Simulation summary

* As2Se3 glass, reaction Se-Se + H2O → Se-OH + H-Se of one molecule with one Se-Se bond, d(Se–Se) = 2.36 Å, site selected for a low-lying TS, attacked Se (1 Se + 1 As), leaving Se (1 Se + 1 As, at 99° to the bond): r2SCAN+rVV10 (remark: barely checked against measurements; a learned potential made the glass; probably about 0.2 eV too low, to judge by coupled cluster on molecules; a higher saddle may lie on the way) TS energy (relative to the isolated molecule and bare glass) 1.20 eV, activation barrier ΔE‡ referenced to the molecule's most stable precursor state at the bond 1.42 eV
* amorphous Si2N2O terminated with 1.7 NH2, 3.4 OH and 3.4 NH groups per nm², etch step (*NH)2(*O)Si(OH) + HCl(g) → (*NH)2(*O)SiCl + H2O(g) (HCl replacing OH), cleavage of the 1.62 Å bond of the Si initially coordinated by O at 1.62 and 1.66 Å and N at 1.70 and 1.73 Å, cell area 1.18 nm²: HSE06-D3(BJ)//r2SCAN+rVV10 (remark: r2SCAN+rVV10 missed its lab check on barriers; its edge-sharing tetrahedra may be unusually reactive; one patch of a glass that a learned potential made; one site of one small amorphous model; the surface is metastable, as it has a lower form) saddle-point energy relative to the separated-reactant asymptote 0.86 eV, reverse barrier height measured from the adsorbed product state 1.12 eV
* Al3O3N glass, reaction Al-N + H2 → Al-H + H-N of one molecule with one Al-N bond, at one 1.93 Å Al–N bond picked for a low product, with the attacked Al bonded to 2 O and 2 N, and the leaving N to 4 Al at 100°, 107° and 107° to the bond: rev-vdW-DF2 on r2SCAN+rVV10 geometries (remark: barely checked against measurements; a learned potential made the glass; other bonds change too; probably about 0.2 eV too low, to judge by coupled cluster on molecules; the search is unsure in glasses with a metal) TS energy (relative to the isolated molecule and bare glass) 2.50 eV, activation barrier ΔE‡ referenced to the molecule's most stable precursor state at the bond 1.21 eV
* ZrO2 glass, reaction Zr-O + H2S → Zr-SH + H-O of one molecule with one Zr-O bond, one scissile bond of 2.01 Å selected for a low-lying transition state, with 6 O around the target Zr and 3 Zr around the leaving O, whose other bonds are at 99° and 151° to it: PBE0-D3(BJ) on r2SCAN+rVV10 geometries (remark: barely checked against measurements; a learned potential made the glass; other bonds change too; probably about 0.2 eV too low, to judge by coupled cluster on molecules; the search is unsure in glasses with a metal; the highest of 2 saddles; the attacked bond doesn't fully break; a higher saddle may lie on the way) TS energy (relative to the isolated molecule and bare glass) 0.92 eV
* amorphous Si-O-C network in which 9% of the atoms are C and none are H (model stoichiometry Si42C10O64), reaction Si-C + HCl → Si-Cl + H-C of one molecule with one Si-C bond, at one 1.97 Å Si–C bond selected for a low transition-state energy, attacked Si coordinated by 2 O and 2 C, leaving C by 4 Si at 84°, 104° and 129° to that bond: r2SCAN+rVV10 (remark: barely checked against measurements; the glass is a bond-switching model; probably about 0.2 eV too low, to judge by coupled cluster on molecules) TS energy (relative to the isolated molecule and bare glass) 1.11 eV, activation barrier ΔE‡ referenced to the molecule's most stable precursor state at the bond 1.45 eV
* hydroxylated anatase TiO2(001), with 4.7 terminal OH per nm², reaction (O)2Ti(NMe2)2* + H2O → (O)2Ti(NMe2)(OH)* + HNMe2 (co-reactant's ligand exchange; following O-H* + Ti(NMe2)4 → O-Ti(NMe2)3* + HNMe2 and then O-H* + O-Ti(NMe2)3* → (O)2Ti(NMe2)2* + HNMe2; the grafted Ti is bonded to two O of the surface), 1.28 nm² cell: ωB97M-V//r2SCAN+rVV10 (remark: r2SCAN+rVV10 missed its lab check on barriers; the starting fragment isn't quite the equation's) ΔETS with reactants at infinite separation as reference -0.06 eV, activation energy of the reverse reaction starting from the adsorbed products 1.19 eV, energetic span δE, max(Ej − Ei) with state j after state i, desorption included 0.99 eV
* bare InN(0001)-2×2 surface with In adatoms, reaction GeH4(g) → GeH3* + H* (dissociative adsorption; GeH3 goes to the In rest atom and H to the In adatom) at an adatom and the nearest rest atom (bare In and bare In), 1.30 nm² slab cell: r2SCAN+rVV10 (remark: this method missed its lab check on barriers; the path was followed in a higher electronic state) ΔETS with reactants at infinite separation as reference 0.17 eV
* Hf2Si2O5N2 glass, reaction Si-N + H2 → Si-H + H-N of one molecule with one Si-N bond, single site selected for low ETS, d(Si–N) = 1.71 Å, attacked Si bonded to 2 O + 2 N, leaving N to 1 Si + 3 Hf at θ = 84°, 123°, 134° from this bond: r2SCAN on r2SCAN+rVV10 geometries (remark: barely checked against measurements; a learned potential made the glass; other bonds change too; probably about 0.2 eV too low, to judge by coupled cluster on molecules; the search is unsure in glasses with a metal; the attacked bond doesn't fully break; a higher saddle may lie on the way) TS energy (relative to the isolated molecule and bare glass) 1.48 eV, activation barrier ΔE‡ referenced to the molecule's most stable precursor state at the bond 1.28 eV